{"compound": "W2S3Te", "space_group": "P3m1", "method": "r²SCAN+rVV10", "volume [Å³/atom]": 19.7}